Simulation summary

| crystal | system | method | remark | Ir 4f7/2 XPS peak position on a Fermi-referenced binding-energy scale calibrated with one measured line [eV] | Ir 4f7/2 chemical shift referenced to the substrate's own Ir 4f7/2 line [eV] |
|---|---|---|---|---|---|
| clean Ir(111) | surface Ir atom (bonded to 9 Ir, and to Cl and Mo of the adsorbate; 0.1 Å above the adsorbate-free surface's top heavy atom) beside intact adsorbed MoO2Cl2, coverage 0.98 per nm² | PBEsol ΔSCF on r2SCAN+rVV10 geometries | its lab check passed, but had no case like this; partly dissociated, with a bond stretched by over 18%; at best metastable, as a reacted form is lower | 60.54 | -0.26 |